Computed values

An O atom (neighbours Zn at 1.94 Å (which has 4 O), Zn at 2.00 Å (5 O), Zn at 2.04 Å (4 O), Zn at 2.17 Å (5 O)) in amorphous In-Ga-Zn-O (In:Ga:Zn = 2:1:3) (defect-free, quenched sample 7, 1 eV broadening, energy scale calibrated to ZnO's measured peak) was studied in r2SCAN with a full core hole (remark: not checked against measurements; a learned potential made the glass), where its X-ray absorption cross-section σ at O K-edge peak 1 of 4 equals 1.15 Mb, its O K-edge XAS peak cross-section (peak 2 of 4) equals 0.69 Mb, its O K-edge absorption cross section at the 3rd of 4 peaks equals 0.45 Mb and its O K-edge XAS peak cross-section (peak 4 of 4) equals 0.42 Mb.
Within HISS, (V_O + F) near the interface of monolayer WSe2 with an overlying amorphous Al2O3 film (1.7 Å into the amorphous Al2O3 from interface 1) (remark: one site in one model; not checked against measurements) is found to have a dissociation energy for release of a free F atom, defect charge q = +1 in both initial and final states of 7.11 eV and an energy to remove the bound F as a free atom, with EF at mid-gap in monolayer WSe2 of 6.15 eV.
Vanadium on the Hf site in zircon-type HfO4Si (charge -2, spin 3/2, about C2v symmetry, nucleus: Si with 4 O at 1.60 to 1.64 Å, 3.73 Å from the atom with the most spin, mean of 2 alike) was studied in r2SCAN on HSE06 geometries (remark: the isotropic part lacks core polarization), where its isotropic hyperfine interaction with the ²⁹Si nucleus equals -6.34 MHz and its ²⁹Si anisotropic hyperfine parameter b (with A∥ = a + 2b) equals -0.49 MHz.
SnH3Cl + AlH3 → SnH4 + AlH2Cl (gas-phase ligand exchange) was studied in CCSD(T)//ωB97X-D3(BJ) (remark: not checked against measurements), where its enthalpy change from reactants to products at 298 K equals -80.0 kJ mol⁻¹.
An O atom (bonded to 2 Ga and 1 Zn at 1.81 to 1.95 Å) in amorphous In-Ga-Zn-O (In:Ga:Zn = 1:4:1) (defect-free, quenched sample 8) was studied in r2SCAN with semicore states (remark: such values missed their lab check; a learned potential made the glass), where its nuclear quadrupole coupling constant C_Q of ¹⁷O equals 3.90 MHz.
cyclo[CH(SiI)CHCHCHCH] adsorbed on Si/Ti-terminated Ti5Si3(0001) was studied in rev-vdW-DF2 (remark: the program warned about an electronic state; some starts fell apart, so it may be short-lived), where its closest I(ads)–Ti(surf) contact equals 2.87 Å, its closest Si(ads)–Ti(surf) contact equals 2.41 Å, its nearest-neighbor distance from adsorbate Si to surface Si equals 2.52 Å, its closest C(ads)–Ti(surf) contact equals 2.05 Å, its closest C(ads)–Si(surf) contact equals 2.13 Å and its I-Si bond length of the adsorbed species equals 2.81 Å.
Within PBEsol ΔSCF on HSE06 geometries, a Hf atom (bonded to 6 O at 2.01 to 2.60 Å; 2.4 Å from the defect's centre; 0.6 Å into the amorphous HfO2 from the interface) at an O vacancy (charge +2; at the interface) in a stack of amorphous HfO2 on amorphous In2O3 (remark: atoms' shifts narrowly missed their lab check; one small model of the interface; includes a wider rearrangement of the stack; the frozen core made Hf's shifts 21% too large in test molecules) is found to have a ΔEB(Hf 4f) referenced to the average line position inside the a-HfO2 layer without the defect of 0.30 eV, an initial-state contribution to the Hf 4f core-level shift relative to the mean line position inside defect-free amorphous HfO2 of 0.38 eV and a final-state term in ΔEB(Hf 4f), taking the interior mean of the defect-free amorphous HfO2 as zero of -0.08 eV.
Interstitial Co in diamond cubic Si in Fd-3m (charge 0, spin 1/2, about D3d symmetry, nucleus: Si with 4 Si at 2.36 Å, 5.88 Å from the atom with the most spin, mean of 2 alike) was studied in PBEsol on HSE06 geometries (remark: not HSE06's ground state; another electronic state than HSE06's; not a gapped ground state in this method; the isotropic part lacks core polarization), where its isotropic hyperfine interaction with the ²⁹Si nucleus equals 7.00 MHz and its ²⁹Si anisotropic hyperfine parameter b (with A∥ = a + 2b) equals 0.21 MHz.